First-principles data

We ran HSE on the (100) surface of Sc2MnGe2 in P4/mbm (6.5 Å film) (remark: not the ground state) and found that its net magnetization is 0.95 μB/atom.

When BiCoTlCl6 in P312 is calculated with HSE, the net magnetization is 0.33 μB/atom.

When the (11-20) facet of CuAgCo2 in R-3m (3.9 Å thin film) is calculated with r²SCAN, the net magnetization is 0.96 μB/atom.

We ran HLE16 on LiCuRuBr6 in R3 and found that its net magnetization is 0.22 μB/atom.

When a (001) slab of Ni2Pt (approximately 11 Å thick, with Cu on the outermost Ni sites) is calculated with GGA-PBEsol (remark: doubtful), the net magnetization is 0.46 μB/atom.

We ran r²SCAN on the (001) facet of MnP-type FeAs in Pnma (11.8 Å thin film) (remark: not the ground state) and found that its net magnetization is 0.86 μB/atom.

When TiMnAl2 in P4/mmm is calculated with HSE, the net magnetization is 1.13 μB/atom.

We ran LDA on MnSrSb2 in P4/nmm (remark: not the ground state) and found that its net magnetization is 0.83 μB/atom.

We ran r²SCAN on the (010) surface of WCrO4 in Cmmm (6.7 Å film) (remark: not the ground state) and found that its net magnetization is 0.67 μB/atom.

When Ir2USi2 in P4/nmm is calculated with rVV10 (remark: not the ground state), the net magnetization is 0.23 μB/atom.

When the (110) facet of HgDy in Pm-3m (5.2 Å thin film) is calculated with MS0 (remark: doubtful: the cells may be in different spin or electronic states, so their differences needn't come from the stated change), the net magnetization is 2.36 μB/atom.

We ran HISS on the (101) facet of ordered Hf0.8Zr0.2Co in P4/mmm (9.2 Å thin film) and found that its net magnetization is 0.39 μB/atom.